Computed values

crystal; method; remark; result
fully strained (unrelaxed in-plane) epitaxial Os layer on Cu(110); rev-vdW-DF2; "the same calculation in r2SCAN+rVV10 missed its lab check on wetting; a stack has a lower form in a 2×2 cell"; "energy per atom to add monolayer 1 from the unstrained bulk metal (negative if it wets) 2.07 eV; energy per atom to add monolayer 2 from the unstrained bulk metal -0.21 eV; change in surface energy from the first monolayer, against the bulk metal 3.60 J/m²; binding energy per atom of the first monolayer against free atoms (positive if bound) 6.65 eV; energy per atom to bury the first monolayer under the substrate's top layer -0.84 eV"
fully strained (unrelaxed in-plane) epitaxial Ir layer on Zr(0001); r2SCAN+rVV10; "this method missed its lab check on wetting; the slab's magnetism may be an artefact"; "energy per atom to add monolayer 1 from the unstrained bulk metal (negative if it wets) -0.18 eV; energy per atom to add monolayer 2 from the unstrained bulk metal 1.94 eV; energy per atom to add monolayer 3 from the unstrained bulk metal 0.70 eV; change in surface energy from the first monolayer, against the bulk metal -0.31 J/m²; binding energy per atom of the first monolayer against free atoms (positive if bound) 7.75 eV; energy per atom to bury the first monolayer under the substrate's top layer -0.64 eV"
fully strained (unrelaxed in-plane) epitaxial Os layer on Rh(111); rev-vdW-DF2; the same calculation in r2SCAN+rVV10 missed its lab check on wetting; "energy per atom to add monolayer 1 from the unstrained bulk metal (negative if it wets) 0.42 eV; energy per atom to add monolayer 2 from the unstrained bulk metal -0.07 eV; energy per atom to add monolayer 3 from the unstrained bulk metal 0.03 eV; change in surface energy from the first monolayer, against the bulk metal 1.08 J/m²; binding energy per atom of the first monolayer against free atoms (positive if bound) 8.29 eV; energy per atom to bury the first monolayer under the substrate's top layer -0.40 eV"
pseudomorphic V on bare TaC(100); PBEsol; the same calculation in r2SCAN+rVV10 missed its lab check on wetting; "energy per atom to add monolayer 1 from the unstrained bulk metal (negative if it wets) 0.93 eV; energy per atom to add monolayer 2 from the unstrained bulk metal -0.63 eV; energy per atom to add monolayer 3 from the unstrained bulk metal -0.04 eV; change in surface energy from the first monolayer, against the bulk metal 1.51 J/m²"
pseudomorphic Cu on Au(110); RPBE; "the same calculation in r2SCAN+rVV10 missed its lab check on wetting; includes a change of the substrate itself; a form with a torn or sheared substrate is lower"; "energy per atom to add monolayer 1 from the unstrained bulk metal (negative if it wets) 0.15 eV; change in surface energy from the first monolayer, against the bulk metal 0.19 J/m²; binding energy per atom of the first monolayer against free atoms (positive if bound) 2.89 eV; energy per atom to bury the first monolayer under the substrate's top layer -0.07 eV"
fully strained (unrelaxed in-plane) epitaxial Au layer on Nb(100); RPBE; the same calculation in r2SCAN+rVV10 missed its lab check on wetting; "energy per atom to add monolayer 1 from the unstrained bulk metal (negative if it wets) -1.10 eV; energy per atom to add monolayer 2 from the unstrained bulk metal -0.19 eV; energy per atom to add monolayer 3 from the unstrained bulk metal 0.10 eV; change in surface energy from the first monolayer, against the bulk metal -1.59 J/m²; binding energy per atom of the first monolayer against free atoms (positive if bound) 3.56 eV; energy per atom to bury the first monolayer under the substrate's top layer 1.63 eV"
fully strained (unrelaxed in-plane) epitaxial Co layer on Pt(111); RPBE; the same calculation in r2SCAN+rVV10 missed its lab check on wetting; "energy per atom to add monolayer 1 from the unstrained bulk metal (negative if it wets) 0.37 eV; energy per atom to add monolayer 2 from the unstrained bulk metal 0.06 eV; energy per atom to add monolayer 3 from the unstrained bulk metal 0.28 eV; change in surface energy from the first monolayer, against the bulk metal 0.86 J/m²; binding energy per atom of the first monolayer against free atoms (positive if bound) 3.98 eV; energy per atom to bury the first monolayer under the substrate's top layer -0.73 eV"
pseudomorphic Cu on Ni(110); PBEsol; "the same calculation in r2SCAN+rVV10 missed its lab check on wetting; the program warned about an electronic state"; "energy per atom to add monolayer 1 from the unstrained bulk metal (negative if it wets) -0.29 eV; energy per atom to add monolayer 3 from the unstrained bulk metal -0.02 eV; change in surface energy from the first monolayer, against the bulk metal -0.56 J/m²; binding energy per atom of the first monolayer against free atoms (positive if bound) 4.37 eV"
fully strained (unrelaxed in-plane) epitaxial Zr layer on Mg(0001); r2SCAN+rVV10; this method missed its lab check on wetting; "energy per atom to add monolayer 1 from the unstrained bulk metal (negative if it wets) 0.79 eV; energy per atom to add monolayer 2 from the unstrained bulk metal -0.09 eV; energy per atom to add monolayer 3 from the unstrained bulk metal 0.06 eV; change in surface energy from the first monolayer, against the bulk metal 1.44 J/m²; binding energy per atom of the first monolayer against free atoms (positive if bound) 5.17 eV; energy per atom to bury the first monolayer under the substrate's top layer -0.46 eV"
pseudomorphic Ag film on the bare TiN(100) surface; RPBE; the same calculation in r2SCAN+rVV10 missed its lab check on wetting; "energy per atom to add monolayer 1 from the unstrained bulk metal (negative if it wets) 0.48 eV; energy per atom to add monolayer 2 from the unstrained bulk metal 0.01 eV; energy per atom to add monolayer 3 from the unstrained bulk metal -0.05 eV; change in surface energy from the first monolayer, against the bulk metal 0.86 J/m²; binding energy per atom of the first monolayer against free atoms (positive if bound) 1.54 eV"
fully strained (unrelaxed in-plane) epitaxial Cu layer on Rh(100); RPBE; the same calculation in r2SCAN+rVV10 missed its lab check on wetting; "energy per atom to add monolayer 1 from the unstrained bulk metal (negative if it wets) -0.32 eV; energy per atom to add monolayer 2 from the unstrained bulk metal 0.01 eV; energy per atom to add monolayer 3 from the unstrained bulk metal 0.00 eV; change in surface energy from the first monolayer, against the bulk metal -0.69 J/m²; binding energy per atom of the first monolayer against free atoms (positive if bound) 3.36 eV; energy per atom to bury the first monolayer under the substrate's top layer 0.58 eV"
fully strained (unrelaxed in-plane) epitaxial Ta layer on Ir(111); PBEsol; the same calculation in r2SCAN+rVV10 missed its lab check on wetting; "energy per atom to add monolayer 1 from the unstrained bulk metal (negative if it wets) -0.05 eV; energy per atom to add monolayer 2 from the unstrained bulk metal 0.21 eV; energy per atom to add monolayer 3 from the unstrained bulk metal 0.41 eV; change in surface energy from the first monolayer, against the bulk metal -0.13 J/m²; binding energy per atom of the first monolayer against free atoms (positive if bound) 8.98 eV; energy per atom to bury the first monolayer under the substrate's top layer -0.94 eV"
fully strained (unrelaxed in-plane) epitaxial Pt layer on Zn(0001); RPBE; the same calculation in r2SCAN+rVV10 missed its lab check on wetting; "energy per atom to add monolayer 1 from the unstrained bulk metal (negative if it wets) -0.09 eV; energy per atom to add monolayer 2 from the unstrained bulk metal 0.23 eV; energy per atom to add monolayer 3 from the unstrained bulk metal 0.10 eV; change in surface energy from the first monolayer, against the bulk metal -0.24 J/m²; binding energy per atom of the first monolayer against free atoms (positive if bound) 4.92 eV; energy per atom to bury the first monolayer under the substrate's top layer -0.34 eV"
fully strained (unrelaxed in-plane) epitaxial W layer on Os(0001); rev-vdW-DF2; the same calculation in r2SCAN+rVV10 missed its lab check on wetting; "energy per atom to add monolayer 1 from the unstrained bulk metal (negative if it wets) 0.19 eV; energy per atom to add monolayer 2 from the unstrained bulk metal 0.34 eV; energy per atom to add monolayer 3 from the unstrained bulk metal 0.44 eV; change in surface energy from the first monolayer, against the bulk metal 0.46 J/m²; binding energy per atom of the first monolayer against free atoms (positive if bound) 8.54 eV; energy per atom to bury the first monolayer under the substrate's top layer -0.23 eV"
pseudomorphic Co on Ag(111); RPBE; the same calculation in r2SCAN+rVV10 missed its lab check on wetting; "energy per atom to add monolayer 1 from the unstrained bulk metal (negative if it wets) 1.48 eV; energy per atom to add monolayer 2 from the unstrained bulk metal 0.08 eV; energy per atom to add monolayer 3 from the unstrained bulk metal 0.48 eV; change in surface energy from the first monolayer, against the bulk metal 3.09 J/m²; binding energy per atom of the first monolayer against free atoms (positive if bound) 2.87 eV; energy per atom to bury the first monolayer under the substrate's top layer -0.43 eV"